Simulation summary

Calculations on a two-dimensional crystal of GeO with r²SCAN (remark: doubtful) yield an a-axis length of 4.394 Å. With GGA-PBEsol, we obtain for Ga7N4P3 in R3m, No. 160 an a-axis length of 3.459 Å, a length of lattice vector c of 60.07 Å, a density of 5.099 g/cc, a ⟨dNN⟩ of 2.058 Å, a minimum first-shell distance around P of 2.233 Å and a distance from phosphorus to the furthest atom in its first coordination sphere of 2.347 Å.